Crystal	Case	Theory	Remark	Result
ferroelectric SrBi$_2$Ta$_2$O$_9$	C$_{\mathrm{Ta}}$	DD-RSH-CAM	-	shortest C–O bond length, q = +3 1.26 Å; displacement of C from the lattice site in charge state +3 1.22 Å; shortest C–O bond length, q = +2 1.27 Å; displacement of C from the lattice site in charge state +2 1.24 Å; shortest C–O bond length, q = -1 1.24 Å; displacement of C from the lattice site in charge state -1 1.27 Å
C-type Sc$_2$O$_3$	C$_{\mathrm{O}}$	r2SCAN	this charge state isn't settled	shortest C–O bond length, q = +6 1.39 Å; displacement of C from the lattice site in charge state +6 2.51 Å